Simulation summary

| crystal | symmetry | system | functional | mean surface excess energy per unit area [J/m2] | mean surface stress (f_xx + f_yy)/2 (tension positive) [N/m] |
|---|---|---|---|---|---|
| Li3HoSb2 | P-3m1 | (01-11) surface, outermost layer Li, subsurface Li and Sb and, on the other side, outermost layer Li, subsurface Sb | r²SCAN | 0.64 | 0.6 |
| Hf3Ti3NiSb2 | P-62m | (11-20) surface, outermost layer 2 Ti, subsurface NiSb2 and, on the other side, outermost layer Ti, subsurface 2 Hf | r²SCAN | 1.66 | 0.1 |